Simulation summary

[r2SCAN] La2UPuN6 (P2_1/c): 5f-projected electron count per U site in the occupied bands = 2.7, occupied U 5f band center relative to the valence band maximum = -1.73 eV, 6d-projected electron count per Pu site in the occupied bands = 1.9, occupied Pu 6d band center relative to the valence band maximum = -3.38 eV, 5f-projected electron count per Pu site in the occupied bands = 5.0, occupied Pu 5f band center relative to the valence band maximum = -1.60 eV
[r2SCAN] TiNb3In2C2 (P3m1): 3d-projected electron count per Ti site in the occupied bands = 2.8, centroid of the occupied Ti 3d PDOS (E_F = 0) = -2.56 eV, 4d-projected electron count per Nb site in the occupied bands = 4.1, centroid of the occupied Nb 4d PDOS (E_F = 0) = -3.08 eV, 5s-projected electron count per In site in the occupied bands = 1.1, centroid of the occupied In 5s PDOS (E_F = 0) = -5.92 eV
[r2SCAN] RbP3O8 (P-3): 4p-projected electron count per Rb site in the occupied bands = 6.0, occupied Rb 4p band center relative to the valence band maximum = -7.63 eV, 3p-projected electron count per P site in the occupied bands = 1.1, occupied P 3p band center relative to the valence band maximum = -6.79 eV, 2p-projected electron count per O site in the occupied bands = 4.9, occupied O 2p band center relative to the valence band maximum = -3.04 eV
[r2SCAN] CaScO(AsO4) (C2/c): 2p-projected electron count per O site in the occupied bands = 5.0, occupied O 2p band center relative to the valence band maximum = -2.73 eV